With r2SCAN, we obtain for orthorhombic AgAsS in Pnma an elongation of the equilibrium shape of 1.05, a flatness of the equilibrium shape of 1.164, a share of the equilibrium shape on its main form of face of 30 %, a mean surface energy of the equilibrium shape of 0.36 J/m² and a formation energy of a 5 nm particle of -0.051 eV per atom.

Calculations on rhombohedral MgZr2N in R-3m with r2SCAN yield an elongation of the equilibrium shape of 1, a flatness of the equilibrium shape of 1.15, a mean surface energy of the equilibrium shape of 1.454 J/m², a formation energy of a 5 nm particle of -0.759 eV per atom and a sphericity of the equilibrium shape of 0.92.

With r2SCAN, we obtain for orthorhombic KBaAsO4 in Pnma an elongation of the equilibrium shape of 1.032, a flatness of the equilibrium shape of 1.2, a share of the equilibrium shape on its main form of face of 33 %, a mean surface energy of the equilibrium shape of 0.55 J/m², a formation energy of a 5 nm particle of -2.225 eV per atom and a sphericity of the equilibrium shape of 0.94.

Calculations on CdSnSbAs in Cc with r2SCAN+rVV10 yield an elongation of the equilibrium shape of 1.02, a flatness of the equilibrium shape of 1.083, a share of the equilibrium shape on its main form of face of 31 %, a mean surface energy of the equilibrium shape of 0.61 J/m², a formation energy of a 5 nm particle of 0.041 eV per atom and a sphericity of the equilibrium shape of 0.95.

With r2SCAN, we obtain for tetragonal UTi4N4 in I4/m an elongation of the equilibrium shape of 1, a flatness of the equilibrium shape of 1.03, a share of the equilibrium shape on its main form of face of 35.6 %, a mean surface energy of the equilibrium shape of 2.17 J/m², a formation energy of a 5 nm particle of -1.485 eV per atom and a sphericity of the equilibrium shape of 0.95.

Calculations on cubic Sc4FeGa12 in Im-3m with r2SCAN yield an elongation of the equilibrium shape of 1, a flatness of the equilibrium shape of 1, a share of the equilibrium shape on its main form of face of 57 %, a mean surface energy of the equilibrium shape of 1.129 J/m², a formation energy of a 5 nm particle of -0.329 eV per atom and a sphericity of the equilibrium shape of 0.95.

Calculations on monoclinic Ti6N5 in C2/m with r2SCAN yield an elongation of the equilibrium shape of 1.03, a flatness of the equilibrium shape of 1, a share of the equilibrium shape on its main form of face of 67 %, a mean surface energy of the equilibrium shape of 1.65 J/m², a formation energy of a 5 nm particle of -1.695 eV per atom and a sphericity of the equilibrium shape of 0.81.

With r2SCAN+rVV10, we obtain for trigonal Ca4Bi2O9 in P-3c1 an elongation of the equilibrium shape of 1, a flatness of the equilibrium shape of 1.2, a share of the equilibrium shape on its main form of face of 27 %, a mean surface energy of the equilibrium shape of 1.23 J/m², a formation energy of a 5 nm particle of -2.172 eV per atom and a sphericity of the equilibrium shape of 0.95.

With r2SCAN+rVV10, we obtain for tetragonal MgHg4Te5 in I-4m2 an elongation of the equilibrium shape of 1, a flatness of the equilibrium shape of 1.299, a share of the equilibrium shape on its main form of face of 43 %, a mean surface energy of the equilibrium shape of 0.29 J/m², a formation energy of a 5 nm particle of -0.246 eV per atom and a sphericity of the equilibrium shape of 0.90.

Calculations on hexagonal Sc3AlN2 in P6_3/mmc with r2SCAN yield an elongation of the equilibrium shape of 1.38, a flatness of the equilibrium shape of 1, a share of the equilibrium shape on its main form of face of 55 %, a mean surface energy of the equilibrium shape of 1.58 J/m², a formation energy of a 5 nm particle of -1.385 eV per atom and a sphericity of the equilibrium shape of 0.92.

With r2SCAN, we obtain for titanium(III) nitride (TiN) an elongation of the equilibrium shape of 1, a flatness of the equilibrium shape of 1, a mean surface energy of the equilibrium shape of 1.512 J/m² and a formation energy of a 5 nm particle of -1.818 eV per atom.

Calculations on CuZn2GaTe4 in I-42m with r2SCAN+rVV10 yield an elongation of the equilibrium shape of 1.03, a flatness of the equilibrium shape of 1, a share of the equilibrium shape on its main form of face of 60 %, a mean surface energy of the equilibrium shape of 0.486 J/m², a formation energy of a 5 nm particle of -0.313 eV per atom and a sphericity of the equilibrium shape of 0.91.

With r2SCAN, we obtain for tetragonal V6MoMn in P4/mmm an elongation of the equilibrium shape of 1.06, a flatness of the equilibrium shape of 1, a mean surface energy of the equilibrium shape of 2.619 J/m² and a formation energy of a 5 nm particle of 0.211 eV per atom.

With r2SCAN, we obtain for monoclinic Sc8As4S3 in C2/m an elongation of the equilibrium shape of 1.06, a flatness of the equilibrium shape of 1, a mean surface energy of the equilibrium shape of 0.706 J/m², a formation energy of a 5 nm particle of -1.555 eV per atom and a sphericity of the equilibrium shape of 0.81.

With r2SCAN, we obtain for tetragonal Y4ScN4 in I4/m an elongation of the equilibrium shape of 1, a flatness of the equilibrium shape of 1.05, a share of the equilibrium shape on its main form of face of 60 %, a mean surface energy of the equilibrium shape of 1.16 J/m², a formation energy of a 5 nm particle of -1.563 eV per atom and a sphericity of the equilibrium shape of 0.84.

Calculations on Bi2CoO6 in P321 with r2SCAN yield an elongation of the equilibrium shape of 1, a flatness of the equilibrium shape of 1.183, a share of the equilibrium shape on its main form of face of 42 %, a mean surface energy of the equilibrium shape of 0.76 J/m², a formation energy of a 5 nm particle of -1.009 eV per atom and a sphericity of the equilibrium shape of 0.95.

With r2SCAN+rVV10, we obtain for K2Ga3 in I4/mmm (remark: with most of the surface rearranged) an elongation of the equilibrium shape of 1.02, a flatness of the equilibrium shape of 1, a share of the equilibrium shape on its main form of face of 73 %, a mean surface energy of the equilibrium shape of 0.43 J/m², a formation energy of a 5 nm particle of -0.133 eV per atom and a sphericity of the equilibrium shape of 0.90.

With r2SCAN+rVV10, we obtain for trigonal GeSiO4 in P3_121 (remark: with most of the surface rearranged) an elongation of the equilibrium shape of 1, a flatness of the equilibrium shape of 1, a share of the equilibrium shape on its main form of face of 80 %, a mean surface energy of the equilibrium shape of 1.20 J/m², a formation energy of a 5 nm particle of -2.285 eV per atom and a sphericity of the equilibrium shape of 0.867.

With r2SCAN+rVV10, we obtain for HfTaB2 in Amm2 an elongation of the equilibrium shape of 1.1, a flatness of the equilibrium shape of 1.05, a share of the equilibrium shape on its main form of face of 38 %, a mean surface energy of the equilibrium shape of 3.432 J/m², a formation energy of a 5 nm particle of -0.529 eV per atom and a sphericity of the equilibrium shape of 0.95.

With r2SCAN, we obtain for monoclinic MnNi3Ga in C2/c an elongation of the equilibrium shape of 1.07, a flatness of the equilibrium shape of 1.01, a mean surface energy of the equilibrium shape of 1.92 J/m², a formation energy of a 5 nm particle of -0.101 eV per atom and a sphericity of the equilibrium shape of 0.94.

With r2SCAN, we obtain for La2BiN in P4/nmm an elongation of the equilibrium shape of 1, a flatness of the equilibrium shape of 2.091, a share of the equilibrium shape on its main form of face of 49 %, a mean surface energy of the equilibrium shape of 0.53 J/m², a formation energy of a 5 nm particle of -1.360 eV per atom and a sphericity of the equilibrium shape of 0.83.

Calculations on ThSi2-type yttrium disilicide with r2SCAN yield an elongation of the equilibrium shape of 1, a flatness of the equilibrium shape of 1.34, a share of the equilibrium shape on its main form of face of 55 %, a mean surface energy of the equilibrium shape of 0.60 J/m², a formation energy of a 5 nm particle of -0.472 eV per atom and a sphericity of the equilibrium shape of 0.91.

With r2SCAN, we obtain for La5CuBi3 in P63/mcm an elongation of the equilibrium shape of 1.06, a flatness of the equilibrium shape of 1, a share of the equilibrium shape on its main form of face of 44 %, a mean surface energy of the equilibrium shape of 0.74 J/m², a formation energy of a 5 nm particle of -0.705 eV per atom and a sphericity of the equilibrium shape of 0.95.

Calculations on NiAs-type platinum monobismuthide in P6_3/mmc with r2SCAN+rVV10 (remark: with most of the surface rearranged) yield an elongation of the equilibrium shape of 1.24, a flatness of the equilibrium shape of 1, a share of the equilibrium shape on its main form of face of 52 %, a mean surface energy of the equilibrium shape of 0.95 J/m², a formation energy of a 5 nm particle of -0.099 eV per atom and a sphericity of the equilibrium shape of 0.94.

With r2SCAN, we obtain for tetragonal Li2Pd2H in P4/mmm an elongation of the equilibrium shape of 1, a flatness of the equilibrium shape of 1.06, a mean surface energy of the equilibrium shape of 0.92 J/m², a formation energy of a 5 nm particle of -0.303 eV per atom, a sphericity of the equilibrium shape of 0.92 and a share of the equilibrium shape on {001} of 7.7 %.

Calculations on W2Co21B6 in Fm-3m with r2SCAN yield an elongation of the equilibrium shape of 1, a flatness of the equilibrium shape of 1, a mean surface energy of the equilibrium shape of 2.90 J/m², a formation energy of a 5 nm particle of 0.083 eV per atom and a sphericity of the equilibrium shape of 0.98.

With r2SCAN, we obtain for orthorhombic ScFe6Al6 in Immm an elongation of the equilibrium shape of 1, a flatness of the equilibrium shape of 1.01, a share of the equilibrium shape on its main form of face of 17 %, a mean surface energy of the equilibrium shape of 2.11 J/m², a formation energy of a 5 nm particle of -0.114 eV per atom and a sphericity of the equilibrium shape of 0.96.

With r2SCAN, we obtain for LiHf3Rh4 in P4/mmm an elongation of the equilibrium shape of 1, a flatness of the equilibrium shape of 1.37, a share of the equilibrium shape on its main form of face of 24.1 %, a mean surface energy of the equilibrium shape of 1.69 J/m², a formation energy of a 5 nm particle of -0.616 eV per atom and a sphericity of the equilibrium shape of 0.93.

With r2SCAN, we obtain for monoclinic Sc3Hf4N8 in C2/m an elongation of the equilibrium shape of 1.04, a flatness of the equilibrium shape of 1.01, a mean surface energy of the equilibrium shape of 1.39 J/m², a formation energy of a 5 nm particle of -1.803 eV per atom and a sphericity of the equilibrium shape of 0.81.

With r2SCAN+U+rVV10, we obtain for tetragonal tungstic oxide in P4/nmm an elongation of the equilibrium shape of 1, a flatness of the equilibrium shape of 1.76, a share of the equilibrium shape on its main form of face of 65 %, a mean surface energy of the equilibrium shape of 0.67 J/m², a formation energy of a 5 nm particle of -2.097 eV per atom and a sphericity of the equilibrium shape of 0.875.

Calculations on Hf6Co16Ge7 in Fm-3m with r2SCAN yield an elongation of the equilibrium shape of 1, a flatness of the equilibrium shape of 1, a mean surface energy of the equilibrium shape of 2.139 J/m², a formation energy of a 5 nm particle of -0.168 eV per atom and a sphericity of the equilibrium shape of 0.96.

With r2SCAN+rVV10, we obtain for hexagonal ScNiSn in P-62m an elongation of the equilibrium shape of 1, a flatness of the equilibrium shape of 1.2, a mean surface energy of the equilibrium shape of 1.53 J/m², a formation energy of a 5 nm particle of -0.466 eV per atom and a sphericity of the equilibrium shape of 0.94.